Within r²SCAN on HSE06 geometries, the (Zn_Si + V_Si) complex in Si (charge -1, spin 1/2, about Cs symmetry, nucleus: Si with 3 Si at 2.35 to 2.39 Å and 1 Zn at 2.73 Å, 5.51 Å from the atom with the most spin) is found to have a spin-up minus spin-down electron count in the atom's Voronoi cell of 0.177 electrons.